formula & space group & case & method & remark & surface formation energy [J/m²] & measured \\
\hline
Ag4CdGe2S7 & Cc & (010) surface & r2SCAN & perhaps lowered by a distortion & 0.41 & - \\
rhombohedral ordered MgTe0.25Se0.75 (11-23) & R3m, no. 160 & - & r2SCAN+rVV10 & - & 0.68 & - \\
orthorhombic MgAl2S4 (011) & Imma, no. 74 & - & r2SCAN & - & 0.49 & - \\
CaZn2Si2 & C2/m & (100) surface & r2SCAN+rVV10 & - & 0.93 & - \\
monoclinic Li3Nd2(BO3)3 (100) & P2_1/c, no. 14 & - & r2SCAN & - & 0.89 & - \\
orthorhombic CuGeAsTe (112) & I2_12_12_1, no. 24 & - & r2SCAN+rVV10 & - & 0.64 & - \\
cubic ordered ZnTe0.875S0.125 (210) & F-43m, no. 216 & - & r2SCAN & - & 0.56 & - \\
triclinic K2SnTe3 (110) & P-1, no. 2 & - & r2SCAN & - & 0.11 & - \\
cubic LiMgPtAl (210) & F-43m, no. 216 & - & r2SCAN & - & 1.31 & - \\
cubic SrMg3Cd12Te16 (321) & I-43m, no. 217 & - & r2SCAN & perhaps lowered by a distortion & 0.39 & - \\
4H hexagonal Ag (20-21) & - & - & r2SCAN & - & 0.98 & Ag (Fm-3m): mean surface energy 1.14 J/m² (crystal-vapor) \\
La3Rh4Ge4 & Immm & (103) surface & r2SCAN & - & 1.25 & - \\